crystal	space group	method	remark	result
rhombohedral Hg5Te4S	R3m	DFT (r2SCAN)	-	volume 33.5 Å³ per atom
orthorhombic MoNa3O4	Pmn21	r2SCAN+U	-	free path beyond which half of the heat is carried at 300 K by the Boltzmann equation in r2SCAN+U 13.9 nm; share of the heat-carrying phonons' scattering that is by four-phonon collisions at 300 K by the Boltzmann equation in r2SCAN+U 21.3 %
tetragonal ZrMg2Sc3	P4/mmm	r2SCAN+rVV10	-	shear modulus 34 GPa; Young's modulus 85 GPa
Y2Pd7Al12	P-6	DFT (r2SCAN)	-	magnetic moment 0.00 μB per atom
tetragonal Al2CuLiTe4	I-4	r2SCAN+rVV10	-	lattice thermal conductivity along a at 300 K by the Boltzmann equation in r2SCAN 7.00 W/(m K); lattice thermal conductivity along b at 300 K by the Boltzmann equation in r2SCAN 7.00 W/(m K); lattice thermal conductivity along c at 300 K by the Boltzmann equation in r2SCAN 7.30 W/(m K); free path beyond which half of the heat is carried at 300 K by the Boltzmann equation in r2SCAN 148.2 nm; mean lattice thermal conductivity with one isotope of each element at 300 K by the Boltzmann equation in r2SCAN 7.27 W/(m K); share of the heat-carrying phonons' scattering that is by four-phonon collisions at 300 K by the Boltzmann equation in r2SCAN 15.8 %
orthorhombic Ni2Er7Te2	Imm2	r2SCAN+rVV10	4f moments left out	magnetic moment 0.00 μB per atom
SrMnS2	Pnma	r2SCAN+rVV10	-	formation energy -1.79 eV per atom
orthorhombic KRbP3	Fmmm	DFT (r2SCAN)	-	density 2.36 g/cm³; energy above competing phases -1 meV/atom; cohesive energy 2.92 eV/atom